Within PBEsol on r²SCAN geometries, vacancy-mediated migration of Mg in hexagonal Ti3SiC2 in P63/mmc, no. 194 (on the Si sublattice, in a pair with one Si vacancy) (remark: not checked against measurements) is found to have a solute–vacancy binding energy (positive = attractive) of -0.02 eV. Within r2SCAN, vacancy-mediated migration of Li in tetragonal Ti2CN in I41/amd, no. 141 (ordered compound, not a random alloy, X_Ti–V_Ti pair (X = migrating atom)) (remark: not checked against measurements) is found to have a solute–vacancy binding energy (positive = attractive) of -0.12 eV. Vacancy-mediated migration of Os in tetragonal Ru2Al3 in I4/mmm, no. 139 (on the Ru sublattice, in a pair with one Ru vacancy) was studied in PBEsol on r²SCAN geometries (remark: not checked against measurements), where its solute–vacancy binding energy (positive = attractive) equals 0.02 eV. Vacancy-mediated migration of Zn in cubic CoSi2 in Fm-3m, no. 225 (on the Si sublattice, in a pair with one Si vacancy) was studied in PBEsol on r²SCAN geometries (remark: not checked against measurements; a structure wasn't relaxed in its final electronic state), where its solute–vacancy binding energy (positive = attractive) equals 0.13 eV. Vacancy-mediated migration of K in cubic Ta in Im-3m, no. 229 (on the Ta sublattice, in a pair with one Ta vacancy) was studied in PBEsol on r²SCAN geometries (remark: not checked against measurements; may not be converged with the cell's size), where its solute–vacancy binding energy (positive = attractive) equals 1.70 eV. Within RPBE on r²SCAN geometries, vacancy-mediated migration of La in hexagonal WC in P-6m2, no. 187 (on the W sublattice, in a pair with one W vacancy) (remark: not checked against measurements; may not be converged with the cell's size) is found to have a solute–vacancy binding energy (positive = attractive) of 2.58 eV. Within optB86b-vdW on r²SCAN geometries, Ru migration by the vacancy mechanism in NiSi2 in Fm-3m (on Ni's site, paired with a vacancy of Ni) (remark: not checked against measurements) is found to have a solute–vacancy binding energy (positive = attractive) of 0.02 eV. Vacancy-mediated migration of Pt in orthorhombic Ni2Si in Pnma, no. 62 (substitutional on the Ni site, paired with a Ni vacancy, b < a < c setting) was studied in RPBE on r²SCAN geometries (remark: not checked against measurements), where its solute–vacancy binding energy (positive = attractive) equals 0.21 eV. Vacancy-mediated migration of Ge in hexagonal NbSi2 in P6222, no. 180 (on the Si sublattice, in a pair with one Si vacancy) was studied in optB86b-vdW on r²SCAN geometries (remark: not checked against measurements), where its solute–vacancy binding energy (positive = attractive) equals 0.16 eV. Within r2SCAN, vacancy-mediated migration of Sn in cubic TaC in Fm-3m, no. 225 (on the Ta sublattice, in a pair with one Ta vacancy) (remark: not checked against measurements) is found to have a solute–vacancy binding energy (positive = attractive) of 0.11 eV. Vacancy-mediated migration of Y in cubic PtAl2 in Fm-3m, no. 225 (on the Al sublattice, in a pair with one Al vacancy) was studied in RPBE on r²SCAN geometries (remark: not checked against measurements; may not be converged with the cell's size), where its solute–vacancy binding energy (positive = attractive) equals 0.62 eV. Within r2SCAN, Cd migration by the vacancy mechanism in MoC in P-6m2 (on Mo's site, paired with a vacancy of Mo) (remark: not checked against measurements) is found to have a solute–vacancy binding energy (positive = attractive) of 0.96 eV. Within RPBE on r²SCAN geometries, vacancy-mediated migration of Sc in cubic RuTi in Pm-3m, no. 221 (Sc substituting for Ru together with an Ru vacancy as the initial state, whose lowest-energy solute-vacancy complex places Sc on an Ti site) (remark: not checked against measurements; a structure wasn't relaxed in its final electronic state; may not be converged with the cell's size; the host rearranges differently round the pair and the lone vacancy) is found to have a solute–vacancy binding energy (positive = attractive) of 0.55 eV. Within PBEsol on r²SCAN geometries, Pt migration by the vacancy mechanism in IrAl in Pm-3m (on Ir's site, paired with a vacancy of Ir) (remark: not checked against measurements) is found to have a solute–vacancy binding energy (positive = attractive) of 0.16 eV. Within RPBE on r²SCAN geometries, vacancy-mediated migration of Ge in trigonal Ta2N in P-31m, no. 162 (on the Ta sublattice, in a pair with one Ta vacancy) (remark: not checked against measurements) is found to have a solute–vacancy binding energy (positive = attractive) of 1.05 eV. Within PBEsol on r²SCAN geometries, vacancy-mediated migration of Sc in tetragonal NbAl3 in I4/mmm, no. 139 (on the Al sublattice, in a pair with one Al vacancy) (remark: not checked against measurements) is found to have a solute–vacancy binding energy (positive = attractive) of 0.01 eV.